Simulation summary

Formula & Symmetry & Theory & E$_{mix}$ (ref. SiN$_{2}$ and GeN$_{2}$, both Pa$\bar{3}$) [meV/atom] \\
\hline
rhombohedral SiGe$_{7}$N$_{16}$ & R$\bar{3}$ & r2SCAN & 7.790 \\